Computed values

MoW3Ir2Cu2 (C222) | r2SCAN+SOC | calculated E_g: 0.0 eV
AlCu2Rh (F-43m, #216) | HSE06 | calculated E_g: 0.0 eV
AgCuSi2N2O2 (Pm, #6) | RS-DDH | calculated E_g: 2.7 eV
AlHg2KS4 (I222, #23), at 0.5 GPa | PBEsol | calculated E_g: 1.5 eV
AlGa3N3Sb (Cm, #8), -1.2% biaxial strain in the (001) plane | r2SCAN+D4 | calculated E_g: 0.0 eV
Pb4S2SeTe (Cm, #8) | TPSSh | calculated E_g: 1.6 eV
HgNiF6 (R-3, #148) | GW (G0W0@r2SCAN) | calculated E_g: 3.5 eV
AgCuTi (P6_3/mmc, #194) | LDA (VWN) | calculated E_g: 0.0 eV
β-Zn2P2O7 | WC | calculated E_g: 4.0 eV
SnSi2 (P3m1, #156), +1.2% biaxial strain in the (0001) plane | PBEsol | calculated E_g: 0.0 eV
Mn4Fe (I4/m, #87), at 8 GPa | LDA | calculated E_g: 0.0 eV
MgB2GeN4 (I-42m, #121), -1.2% uniaxial strain along [100] | LDA | calculated E_g: 3.0 eV